Calculated properties

Formula, System, Theory, Remark, Initial-state contribution to the defect-induced Ga 2p binding-energy shift of an atom 2.8 Å from the defect's center [eV], Average initial-state O 1s BE shift due to the defect for the 2 atoms in the lower-valued of 2 groups 2.9 Å from its center [eV], "Defect-induced O 1s BE shift without final-state effects (one atom 2.9 Å from the defect center, higher signed value of the 2 site types there) [eV]", Initial-state contribution to the defect-induced Al 2p binding-energy shift of an atom 3.1 Å from the defect's center [eV], "Defect-induced chemical shift of the oxygen 1s binding energy (initial state, one atom, lower-valued of 2 environments at 3.2 Å from the defect centre) [eV]", "Defect-induced O 1s BE shift without final-state effects (one atom 3.2 Å from the defect center, higher signed value of the 2 site types there) [eV]"
amorphous Al2O3 film on amorphous In3GaZn2O8, "O vacancy with added H (charge +1; 0.8 Å into the amorphous In3GaZn2O8 from the interface; nearest its centre are H at 0.0 Å, Al at 1.7 Å and In at 2.0 Å) in a stack", PBEsol on HSE06 geometries, atoms' shifts narrowly missed their lab check; one small model of the interface, 0.50, 0.41, 0.53, 0.30, 0.18, 0.34